Simulation summary

PBEsol gives Co₂Cu₇Sn₃ intermetallic in P3m1 a total magnetic moment per atom of 0.1 μ_B/atom.